Calculated properties

crystal; space group; functional; wavelength (dip in reflectance) [nm]; reflectance (dip in reflectance) [%]
HfNTe; #59; r²SCAN+rVV10; 450; 16
LaPd₂Ag; #59; DFT (r2SCAN); 470; 42
Fe₃Sn₂S₂; #166; DFT (r2SCAN); 430; 39
BaPd₂Si; #63; DFT (r2SCAN); 400; 39
Mg4PdGa3; P4/mmm; DFT (r2SCAN); 460; 66
LaCuAgSi₂; #119; DFT (r2SCAN); 690; 45
ZrNbRh₆; #194; DFT (r2SCAN); 670; 54
Sr₂MgRh₄Sn₃; #115; DFT (r2SCAN); 560; 53
Au₂Zn₂Al; #36; DFT (r2SCAN); 570; 62
Ni2Al2Si; Pmmn; DFT (r2SCAN); 600; 34
Y₂RhIr; #123; DFT (r2SCAN); 480; 31
Mg₂PdAu₄Zn; #123; DFT (r2SCAN); 500; 61
NbPtTe₅; #63; r²SCAN+rVV10; 460; 42
ScZrPd₁₄; #123; DFT (r2SCAN); 660; 53
V₃Co₃Pt₂; #47; DFT (r2SCAN); 690; 59
HoNiAl; #189; DFT (r2SCAN); 690; 48
SrRhPtGa2; I-4m2; DFT (r2SCAN); 700; 55
Zr₂Ni₂Rh; #127; DFT (r2SCAN); 500; 49
Y₂MgGa; #123; DFT (r2SCAN); 510; 50
SrRhAl₆; #123; DFT (r2SCAN); 610; 49
YZrP2; P4/mmm; DFT (r2SCAN); 620; 31
CuAu2InTe4; I-42m; r²SCAN+rVV10; 660; 15
VMo₂; #12; DFT (r2SCAN); 390; 54
Sr2NiO3Cl; P4/nmm; r²SCAN+U; 680; 8